tetragonal Ga1 Sr1 Zn3 (I4mm), -0.75% (110) biaxial strain by DFT (LDA) → density of states N(E) averaged over approximately E$_{F}$ ± 0.2 eV 0.454 states/eV per atom
orthorhombic Mo1 Pt1 (Pmma), +1.5% (001) biaxial strain by DFT-PBEsol → density of states N(E) averaged over approximately E$_{F}$ ± 0.2 eV 0.794 states/eV per atom, ⟨v$_{F}$⟩ 3.507 10⁵ m/s, strain energy 12.48 meV atom⁻¹, mean in-plane normal stress in the tension-positive convention 8.521 GPa
VS (I41md) by M11-L → density of states N(E) averaged over approximately E$_{F}$ ± 0.2 eV 0.916 states/eV per atom, ⟨v$_{F}$⟩ 2.422 10⁵ m/s
Ti7Co (Im-3m) by DFT-r2SCAN → density of states N(E) averaged over approximately E$_{F}$ ± 0.2 eV 1.799 states/eV per atom
ScAsS2 (C2/c) by DFT-PBEsol → density of states N(E) averaged over approximately E$_{F}$ ± 0.2 eV 0.201 states/eV per atom
monoclinic Ag1 Cd4 Cu1 (C2/m), lattice fixed to that of AgCuZn$_{4}$ by DFT-r2SCAN → density of states N(E) averaged over approximately E$_{F}$ ± 0.2 eV 0.183 states/eV per atom
monoclinic Se4 Te3 (C2/m) by PBEsol+D3 → density of states N(E) averaged over approximately E$_{F}$ ± 0.2 eV 0.129 states/eV per atom
hexagonal Al3 Hf4 (P6/mmm) by DFT-r2SCAN → density of states N(E) averaged over approximately E$_{F}$ ± 0.2 eV 0.357 states/eV per atom
Mo5Al2C2N (R-3m) by DFT (LDA) → density of states N(E) averaged over approximately E$_{F}$ ± 0.2 eV 0.821 states/eV per atom
tetragonal Ag4 Au5 (I4/mmm) by DFT-r2SCAN → density of states N(E) averaged over approximately E$_{F}$ ± 0.2 eV 0.262 states/eV per atom
V$_{2}$AlC MAX phase by LAK → density of states N(E) averaged over approximately E$_{F}$ ± 0.2 eV 0.526 states/eV per atom
cubic Mg2 O1 Sc6 (Fm$\bar{3}$m), -3% (110) biaxial strain by revTPSS → density of states N(E) averaged over approximately E$_{F}$ ± 0.2 eV 1.042 states/eV per atom
tetragonal Au2 Cu1 S4 Sb1 (I$\bar{4}$2m) by DFT-HSE06 → density of states N(E) averaged over approximately E$_{F}$ ± 0.2 eV 0.055 states/eV per atom
orthorhombic Al1 Mg2 Ni2 (Immm) by revTPSS → density of states N(E) averaged over approximately E$_{F}$ ± 0.2 eV 0.441 states/eV per atom
tetragonal Ge1 Mn4 Si1 V2 (P4/mmm) by PBEsol+SOC → density of states N(E) averaged over approximately E$_{F}$ ± 0.2 eV 0.864 states/eV per atom
orthorhombic Mn1 Ta1 V1 (Imma) by DFT-r2SCAN → density of states N(E) averaged over approximately E$_{F}$ ± 0.2 eV 0.875 states/eV per atom
rhombohedral Co1 Cr1 F6 (R$\bar{3}$) by WC → density of states N(E) averaged over approximately E$_{F}$ ± 0.2 eV 0.704 states/eV per atom, spin polarisation in the vicinity of the Fermi level -100 %, highest spin magnetic moment among all atomic sites 2.881 μ_B
tetragonal Pt5 W1 (P4/mmm) by MS1 → density of states N(E) averaged over approximately E$_{F}$ ± 0.2 eV 1.119 states/eV per atom
tetragonal Cd1 Co4 Pt5 (P4/mmm) by DFT-HSE06 → density of states N(E) averaged over approximately E$_{F}$ ± 0.2 eV 0.358 states/eV per atom, spin polarisation in the vicinity of the Fermi level -36.51 %, highest spin magnetic moment among all atomic sites 2.398 μ_B
orthorhombic Fe1 Se3 U1 (Cmcm) by DFT-r2SCAN → density of states N(E) averaged over approximately E$_{F}$ ± 0.2 eV 0.629 states/eV per atom, spin polarisation in the vicinity of the Fermi level 71.42 %, highest spin magnetic moment among all atomic sites 2.218 μ_B
orthorhombic Nb1 V5 (Cmmm) by EV93 → density of states N(E) averaged over approximately E$_{F}$ ± 0.2 eV 1.678 states/eV per atom
monoclinic Co2 Fe3 Mn2 (Cm), shear strain of +3.6% between the [010] and [001] directions by DFT-r2SCAN → density of states N(E) averaged over approximately E$_{F}$ ± 0.2 eV 0.553 states/eV per atom, spin polarisation in the vicinity of the Fermi level -48.67 %, highest spin magnetic moment among all atomic sites 3.515 μ_B
hexagonal Ba4 Cu1 Pd1 Zn2 (P$\bar{6}$m2) by vdW-DF2 → density of states N(E) averaged over approximately E$_{F}$ ± 0.2 eV 0.781 states/eV per atom
hexagonal In1 Sb1 (P$\bar{6}$m2) by AM05 → density of states N(E) averaged over approximately E$_{F}$ ± 0.2 eV 0.511 states/eV per atom, ⟨v$_{F}$⟩ 11.35 10⁵ m/s
orthorhombic Ca1 Rh1 Se3 (Cmcm), -1% (001) biaxial strain by DFT-r2SCAN → density of states N(E) averaged over approximately E$_{F}$ ± 0.2 eV 0.469 states/eV per atom, strain energy 1.487 meV atom⁻¹, mean in-plane normal stress in the tension-positive convention -1.200 GPa
LuScP2 (R-3m) by OFR2 → density of states N(E) averaged over approximately E$_{F}$ ± 0.2 eV 0.112 states/eV per atom
tetragonal In2 Nb3 Zn1 (P4/mmm) by DFT-r2SCAN (remark: doubtful) → density of states N(E) averaged over approximately E$_{F}$ ± 0.2 eV 0.345 states/eV per atom
WTi2Mo2C5 (R3m), -3.6% biaxial strain in the (0001) plane, other dimensions held by DFT-PBEsol → density of states N(E) averaged over approximately E$_{F}$ ± 0.2 eV 0.414 states/eV per atom, strain energy 66.75 meV atom⁻¹, mean in-plane normal stress in the tension-positive convention -31.81 GPa
orthorhombic Mn4 Si1 V3 (Pmmm) by DFT-PBEsol → density of states N(E) averaged over approximately E$_{F}$ ± 0.2 eV 0.693 states/eV per atom, spin polarisation in the vicinity of the Fermi level -29.31 %, highest spin magnetic moment among all atomic sites 0.360 μ_B
BaYFe4P4 (P4/mmm), at 3 GPa by PBEsol+SOC → density of states N(E) averaged over approximately E$_{F}$ ± 0.2 eV 0.622 states/eV per atom
AlB2-type ZrB$_{2}$, uniaxially strained by +1% along [0001] by MS-PBEl → density of states N(E) averaged over approximately E$_{F}$ ± 0.2 eV 0.105 states/eV per atom, strain energy 1.127 meV atom⁻¹, uniaxial stress (tension positive) 3.756 GPa
tetragonal Mg5 Pd4 Pt1 (P4/mmm) by DFT-PBEsol (remark: doubtful) → density of states N(E) averaged over approximately E$_{F}$ ± 0.2 eV 0.254 states/eV per atom